Calculations on Ca3Au2AgIn3 (P-62m) with PBEsol yield a cell volume per atom of 23.0 A^3/atom.
Calculations on S1 Se1 Si1 (Pccm) with DSH yield a computed band gap Eg of 3.92 eV.
With PET-OMat-S (machine-learned potential), we obtain for Fe1 Pt5 (C2/m) a cell volume per atom of 15.2 A^3/atom.
With MACE-MPA-0 (machine-learned potential), we obtain for Ir1 Mn7 (Fm3̄m) (uniaxial strain ε = +0.5% along [001]) a cell volume per atom of 11.8 A^3/atom.
With r²SCAN+rVV10, we obtain for GaB2As2Sb (Imm2) a computed band gap Eg of 0.00 eV.
Calculations on In1 N2 Sc1 (P3̄m1) (P3̄m1 ordering, 50% unlike pairs) with HSE06 yield an a of 3.727 angstrom, a lattice constant c of 9.284 angstrom, a density ρ of 5.585 g/cm³ and a mean NN distance of 2.152 angstrom.
Calculations on Ga2 In3 P5 (I4̄m2) with MACE-MPA-0 (machine-learned potential) yield a bulk modulus B of 73 GPa.
Calculations on F4 Mn1 Na2 (Fmmm) with LDA (remark: doubtful) yield a directionally averaged hole effective mass (harmonic mean) of 5.165 m_0.
With LDA, we obtain for SiGeS4 (C2) (remark: doubtful: it includes the strain energy of another functional's geometry) a formation enthalpy of -0.56 eV per atom.
Calculations on Ba2 Cd1 S3 (Pnma) with HSE06@PBE yield a computed band gap Eg of 3.09 eV.
Calculations on C4 Ge1 Si7 (P3m1) with optPBE-vdW yield an average DOS within approximately ±0.4 eV of the Fermi level of 0.180 states/eV per atom.
With rMS-RPBEl, we obtain for Hf3 Se3 Te5 Zr1 (P3m1) (at 3 GPa) an average DOS within approximately ±0.4 eV of the Fermi level of 0.252 states/eV per atom.